First-principles data

* cubic perovskite CsCaCl₃ (Pm3̄m, No. 221): PBE heat of formation -2.3 eV/atom
* Sc₆WGe (Amm2, No. 38): r²SCAN heat of formation -0.2 eV/atom
* cubic Ca₂Sn: r²SCANh heat of formation -0.8 eV/atom
* NaTl (Fd-3m): PBEsol heat of formation -0.1 eV/atom [observed: formation enthalpy = -33.08 kJ/mol (298 K)]
* Li2Ag2Bi2NiO8 (P2/m): r²SCAN+U heat of formation -1.1 eV/atom
* MnOF₂ (Cmc2₁, No. 36): r²SCAN+rVV10 heat of formation -2.4 eV/atom
* Mg₂SbN₃ (Cc, No. 9): HSE06 heat of formation -0.4 eV/atom
* NaAu₃Se₂ (C2/m, No. 12): r²SCAN heat of formation -0.4 eV/atom
* Ba3IrN3 (P63/m): PBE heat of formation -0.5 eV/atom
* ZrOsSe (F4̄3m, No. 216): r²SCAN+rVV10 heat of formation -0.4 eV/atom
* Li₂SrMgP₂ (P3̄m1, No. 164): r²SCANh heat of formation -1.0 eV/atom
* LiF (Fm-3m): LDA heat of formation -3.2 eV/atom [observed: formation enthalpy = -612.1 kJ/mol, or -3.172 eV/atom (cubic, 298 K)]
* TlLuF₆ (Amm2, No. 38): optB86b-vdW heat of formation -3.0 eV/atom
* HfTaIr₆ (P4/mmm, No. 123): PBE heat of formation -0.7 eV/atom
* NaSi₂BO₆ (I4̄, No. 82): r²SCAN heat of formation -2.7 eV/atom
* Cu₈B₂₄S₁₃ (P1, No. 1): r²SCANh heat of formation -0.3 eV/atom